Computed values

TaSi2 [P6222], free-standing 1.07 nm diameter [2-1-10] nanowire, 30 atoms per repeat, as Ta10Si20, 300 K, current along the wire by RPBE on rescaled r2SCAN geometries (remark: not checked against measurements; partly reconstructed from the ideal cut; functionals differ widely on its moments) => ballistic conductance (Fermi level shifted by -0.2 eV) 3.91 G₀, ballistic conductance (Fermi level shifted by -0.1 eV) 3.18 G₀, ballistic conductance (Fermi level shifted by +0.1 eV) 2.03 G₀, ballistic conductance (Fermi level shifted by +0.2 eV) 2.91 G₀
hexagonal Re [P6₃/mmc, hexagonal], free-standing [21̄1̄0] NW (diameter 0.74 nm), periodic cell of 8 atoms, current parallel to the wire, at 300 K by r²SCAN (remark: not checked against measurements; partly reconstructed from the ideal cut) => ballistic conductance (Fermi level shifted by -0.2 eV) 7.14 G₀, ballistic conductance (Fermi level shifted by -0.1 eV) 6.40 G₀, ballistic conductance (Fermi level shifted by +0.1 eV) 7.03 G₀, ballistic conductance (Fermi level shifted by +0.2 eV) 7.17 G₀
tetragonal HfAl₃ [I4/mmm, tetragonal], free-standing [110] NW (diameter 1.28 nm), Al3Ti-type (D022), 42 atoms per axial period, composition Al₃₁Hf₁₁, 300 K, transport along the wire by RPBE on rescaled r2SCAN geometries (remark: not checked against measurements) => ballistic conductance (Fermi level shifted by -0.2 eV) 5.08 G₀, ballistic conductance (Fermi level shifted by -0.1 eV) 5.28 G₀, ballistic conductance (Fermi level shifted by +0.1 eV) 6.29 G₀, ballistic conductance (Fermi level shifted by +0.2 eV) 7.25 G₀
cubic Co [Fm3̄m, cubic], free-standing [111] NW (diameter 0.83 nm), periodic cell of 31 atoms, current parallel to the wire, at 300 K by RPBE on rescaled PBEsol geometries (remark: not checked against measurements; a lower magnetic state may have been missed) => ballistic conductance (Fermi level shifted by -0.2 eV) 5.41 G₀, ballistic conductance (Fermi level shifted by -0.1 eV) 4.45 G₀, ballistic conductance (Fermi level shifted by +0.1 eV) 3.67 G₀, ballistic conductance (Fermi level shifted by +0.2 eV) 4.36 G₀
Pt2Al3 [P-3m1], free-standing 0.44 nm diameter [0001] nanowire, 5 atoms per repeat, as Al3Pt2, 300 K, current along the wire by RPBE on rescaled r2SCAN geometries (remark: not checked against measurements; very sensitive to the Fermi level) => ballistic conductance (Fermi level shifted by -0.2 eV) 1.97 G₀, ballistic conductance (Fermi level shifted by -0.1 eV) 1.85 G₀, ballistic conductance (Fermi level shifted by +0.1 eV) 1.03 G₀, ballistic conductance (Fermi level shifted by +0.2 eV) 1.58 G₀
cubic AlMo₃ [Pm3̄n, cubic], free-standing [111] NW (diameter 0.42 nm), 8-atom Al₂Mo₆ repeat unit, axial transport at 300 K by PBEsol on rescaled r2SCAN geometries (remark: not checked against measurements; partly reconstructed from the ideal cut; very sensitive to the Fermi level) => ballistic conductance (Fermi level shifted by -0.2 eV) 1.14 G₀, ballistic conductance (Fermi level shifted by +0.2 eV) 1.24 G₀
Pd2Al3 [P-3m1], free-standing 0.98 nm diameter [2-1-10] nanowire, 20 atoms per repeat, as Al12Pd8, 300 K, current along the wire by RPBE on rescaled r2SCAN geometries (remark: not checked against measurements) => ballistic conductance (Fermi level shifted by -0.2 eV) 7.80 G₀, ballistic conductance (Fermi level shifted by -0.1 eV) 8.08 G₀, ballistic conductance (Fermi level shifted by +0.1 eV) 8.07 G₀, ballistic conductance (Fermi level shifted by +0.2 eV) 7.62 G₀
hexagonal IrAl₃ [P6₃/mmc, hexagonal], free-standing [21̄1̄0] NW (diameter 0.85 nm), 16-atom Al₁₂Ir₄ repeat unit, axial transport at 300 K by RPBE on rescaled r2SCAN geometries (remark: not checked against measurements; partly reconstructed from the ideal cut) => ballistic conductance (Fermi level shifted by -0.2 eV) 1.53 G₀, ballistic conductance (Fermi level shifted by -0.1 eV) 2.53 G₀, ballistic conductance (Fermi level shifted by +0.1 eV) 4.60 G₀, ballistic conductance (Fermi level shifted by +0.2 eV) 4.56 G₀